| crystal | space group | system | functional | remark | surface energy per unit area [J m⁻²] |
|---|---|---|---|---|---|
| Li2Rh2H3 | Cmmm | (100) surface | r²SCAN | - | 1.15 |
| NaPb4LaSe6 | I41/amd | (102) surface | r²SCAN | - | 0.31 |
| monoclinic MnFeSi2 | P2_1, no. 4 | (0 1 0) slab | r²SCAN | - | 1.89 |
| tetragonal Zr2OsPtSb2 | P-4m2, no. 115 | (1 0 0) slab | r²SCAN | may be polar | 1.70 |
| tetragonal BaPd2O3 | I4_1/amd, no. 141 | (2 1 1) slab | r²SCAN | - | 1.24 |
| tetragonal LiGaGeSe4 | I-4, no. 82 | (1 2 1) slab | r2SCAN+rVV10 | - | 0.65 |
| monoclinic SmAcBe2O5 | C2, no. 5 | (1 1 1) slab | r²SCAN | - | 1.25 |
| HfSn2S4 | C2/m | (20-3) surface | r2SCAN+rVV10 | - | 0.19 |
| ScAsS | P3m1 | (0001) surface | GGA-PBEsol | - | 0.06 |
| MoB2O6 | C2 | (11-1) surface | r²SCAN | perhaps lowered by a distortion | 0.57 |
| Ag2S3 | Fdd2 | (111) surface | r2SCAN+rVV10 | - | 0.35 |
| orthorhombic LiScPt | Cmcm, no. 63 | (0 2 1) slab | r2SCAN+rVV10 | - | 1.35 |
| monoclinic Ag2MgGeTe4 | Pc, no. 7 | (1 0 1) slab | r2SCAN+rVV10 | - | 0.42 |
| hexagonal FeAl3N4 | P6_3mc, no. 186 | (11-20) slab | GGA-PBEsol | - | 2.02 |
| cubic Ru3In2Sb5 | I-43m, no. 217 | (1 0 0) slab | r2SCAN+rVV10 | - | 1.36 |
| trigonal TiNb5 | P-3m1, no. 164 | (10-10) slab | r2SCAN+rVV10 | - | 2.68 |
| hexagonal CoNi3 | P6_3/mmc, no. 194 | (10-10) slab | r²SCAN | - | 2.27 |
| monoclinic Cs2RbGaOS2 | P2_1/c, no. 14 | (0 1 0) slab | r²SCAN | - | 0.27 |
| hexagonal Li3Pd2Be13 | P-6m2, no. 187 | (10-11) slab | GGA-PBEsol | - | 2.00 |
| triclinic Si16BC14N | P1, no. 1 | (-1 2 1) slab | r²SCAN | may be polar | 3.05 |
| tetragonal ordered Ge0.5Si0.5S2 | P-4m2, no. 115 | (1 0 1) slab | r2SCAN+rVV10 | - | 0.56 |
| tetragonal TiNiCu2 | I4/mmm, no. 139 | (1 1 1) slab, spin-unpolarized | r²SCAN | - | 2.10 |
| tetragonal CdAsP | P4_12_12, no. 92 | (0 0 1) slab | r²SCAN | - | 0.36 |
| tetragonal Tl2ZnSiTe4 | I-42m, no. 121 | (1 1 0) slab | r²SCAN | - | 0.15 |
| ReB2-type RuB2 | - | (10-10) slab | r²SCAN | - | 2.33 |
| monoclinic CsTlGe2Te4 | P2_1/c, no. 14 | (2 1 0) slab | r2SCAN+rVV10 | - | 0.23 |
| monoclinic SrHf3S6 | C2/m, no. 12 | (1 0 -1) slab | r2SCAN+rVV10 | - | 0.63 |
| monoclinic CuCo3O6 | C2/m, no. 12 | (0 1 1) slab | r²SCAN | - | 0.72 |
| (As2)(S6)2(As4O6)2 | R-3m | (20-25) surface | r2SCAN+rVV10 | perhaps lowered by a distortion | 0.10 |
| orthorhombic La2MgO4 | Cmce, no. 64 | (1 0 0) slab | r²SCAN | - | 1.06 |
| monoclinic Ag2CdSiTe3S | Cm, no. 8 | (0 1 0) slab | r2SCAN+rVV10 | perhaps lowered by a distortion | 0.50 |
| hexagonal ThRhSn | P-62m, no. 189 | (10-10) slab | r2SCAN+rVV10 | - | 1.56 |